First-principles data

We ran rev-vdW-DF2 on an ordered monolayer of the amine C18H39N (R-NH2 → RNH2*, R = octadecyl) on bare RuO2(110) (5.1 molecules per nm², 2 per cell) (remark: r2SCAN+rVV10's magnetism here may be an artefact; without spin, though the layer may be magnetic) and found that its number of gauche bonds in the tails is 0 per cell, its mean number of bonds to the surface is 1 per molecule and its mean bond length from the molecule's N to the surface's Ru is 2.27 Å. When a Ga vacancy near the interface between Al2O3 and As-terminated In0.5Ga0.5As(001) (5.4 Å into the In0.5Ga0.5As from interface 1, the upper As-terminated (001) face of In0.5Ga0.5As against Al2O3, at a site bonded to 4 As, Fermi level at the VBM of In0.5Ga0.5As, against α-Ga) is calculated with HSE06 (remark: one site in one model; the defect moves or rebonds away from this site; not converged with the cell's size; a hybrid's energy for a metal is a doubtful reference; not checked against measurements), the formation energy (charge 0) is 3.13 eV. When CH2CHNH2 adsorbate on NiAl(100), Al-terminated is calculated with r2SCAN+rVV10//rev-vdW-DF2 (remark: the same calculation in rev-vdW-DF2 missed its lab check on binding energies), the harmonic free energy of adsorption at 10 Pa (200 °C) is -1.41 eV, the harmonic free energy of adsorption at 10 Pa (300 °C) is -1.12 eV and the harmonic free energy of adsorption at 10 Pa (400 °C) is -0.83 eV. When Al(C2H5)3/θ-CuAl2(001) (Al termination, I precoverage 6.2 nm⁻²) (in-plane cell area 1.46 nm²) is calculated with RPBE//rev-vdW-DF2 (remark: the same calculation in rev-vdW-DF2 missed its lab check on clean surfaces; it binds differently on the clean surface), the change in adsorption energy from the clean surface (positive if weaker) is 0.28 eV. When Si on Hf's site next to interstitial Cu in monoclinic HfO2 [P21/c] (charge 0, spin 1/2, about C1 symmetry, nucleus: Si with 3 O at 1.64 to 1.67 Å, 1 Cu at 2.16 Å and 1 Hf at 2.85 Å, part of the defect, 2.16 Å from the atom with the most spin) is calculated with r2SCAN on HSE06 geometries (remark: the isotropic part lacks core polarization), the isotropic ²⁹Si hyperfine coupling a is -765 MHz and the axial ²⁹Si hyperfine coupling b (A∥ = a + 2b) is -33.0 MHz. When Ca impurity in tantalum disilicide [P6222] (chemical potentials bounded by the elemental phases or spontaneous vacancy formation, competing compounds not considered) is calculated with optB86b-vdW on r2SCAN geometries (remark: the same calculation in r2SCAN missed its lab check), the equilibrium activation energy of diffusion by Si vacancies, from its most stable site (Ta-rich) is 1.98 eV and the equilibrium activation energy of diffusion by Si vacancies, from its most stable site (Si-rich) is 4.70 eV. When an O atom (bonded to 3 In; 3.05 Å from the defect) at interstitial H (charge +1; as a hydroxyl; nearest metals In at 2.8 Å, In at 2.9 Å, In at 2.9 Å, In at 3.0 Å and In at 3.0 Å) in amorphous oxide with a metal composition of In:Ga:Zn = 10:1:1 is calculated with r2SCAN (remark: such values missed their lab check; a learned potential made the glass; includes a lasting rearrangement of the glass), the quadrupole coupling C_Q of ¹⁷O is 5.05 MHz and the field-gradient asymmetry η is 0.39. We ran HSE06 on r2SCAN geometries on a Zn atom (neighbours O at 1.98, 1.99, 2.07 and 2.30 Å; H at 1.65 Å; nearest metal Zn at 2.61 Å; 1.65 Å from the defect) at interstitial H (charge -1; as H on metal; nearest metals Zn at 1.7 Å, Zn at 1.7 Å, Ga at 2.9 Å, Zn at 3.1 Å and Ga at 3.4 Å) in amorphous oxide with a metal composition of In:Ga:Zn = 1:3:6 (remark: such values missed their lab check; a learned potential made the glass; usually not the lowest form at this charge) and found that its quadrupole coupling C_Q of ⁶⁷Zn is -18.0 MHz and its field-gradient asymmetry η is 0.71. When Nb-site Co impurity at the screw dislocation (b = 1/2⟨111⟩) in niobium [Im-3m] (1/2⟨111⟩ dislocation, line along ⟨111⟩, one defect every 8.5 Å along the dislocation) is calculated with RPBE on PBEsol geometries (remark: the same calculation in r2SCAN missed its lab check in other metals; only the best place tried, as it's hardly bound or is repelled), the binding energy to the dislocation (positive if they attract) is -0.02 eV. When Hf on Si's site next to P on Si's site in β-Si3N4 [P63/m] (charge -1, atom: N with 1 P at 1.62 Å, 1 Si at 1.69 Å and 1 Hf at 2.04 Å, 1.6 Å from the defect) is calculated with r2SCAN ΔSCF (remark: such values missed their lab check), the core-level N 1s binding-energy shift (relative to the same site in the perfect crystal) is -0.70 eV, the core-level N 1s binding-energy shift (relative to the mean over N's sites in the perfect crystal) is -1.01 eV, the initial-state part of the N 1s shift (relative to the same site in the perfect crystal) is -0.50 eV and the final-state (screening) part of the N 1s shift (relative to the same site in the perfect crystal) is -0.20 eV. When an ordered monolayer of the thiol C7H8S (R-SH → RS* + H*, R = benzyl, H* on a surface anion) on bare α-Al2O3(0001) (2.56 molecules per nm², 1 per cell) is calculated with optB88-vdW on rev-vdW-DF2 geometries (remark: not checked against measurements), the reaction energy per molecule (from the uncoated surface and the gas, negative if favourable) is -2.51 eV. When EtOH adsorbed on GaN(0001), with H on three in four of the top Ga atoms (molecular adsorption, coverage 0.95 nm⁻²) is calculated with r2SCAN+rVV10 (remark: the slab has an unscreened polarization field), the shortest bond from adsorbate O to surface Ga is 1.99 Å, the largest change in C-O bond length on adsorption is 0.036 Å, the largest change in O-H bond length on adsorption is 0.019 Å and the largest change in C-H bond length on adsorption is -0.010 Å.